Calculated properties

At the PBEsol+DMFT level, Cr2 Fe1 O8 Sr1 (space group P-3, trigonal) shows a largest persistent d-electron local moment in the paramagnet of 4.572 μB and a largest equal-time local magnetic moment of any d shell of 4.622 μB.
At the PBEsol+DMFT level, a vanadium dopant on a platinum site in fluorite-type PtSn2 (space group Fm-3m, cubic) (1 in 8) shows a largest persistent d-electron local moment in the paramagnet of 2.340 μB and a largest equal-time local magnetic moment of any d shell of 2.809 μB.
According to PBEsol+DMFT, Co5 Rh1 Ti2 (space group I4/mmm, tetragonal) has a largest persistent d-electron local moment in the paramagnet of 0.398 μB and a largest equal-time local magnetic moment of any d shell of 1.603 μB.
According to PBEsol+DMFT, As1 Ni2 (space group Fm-3m, cubic) has a largest persistent d-electron local moment in the paramagnet of 0.099 μB and a largest equal-time local magnetic moment of any d shell of 1.003 μB.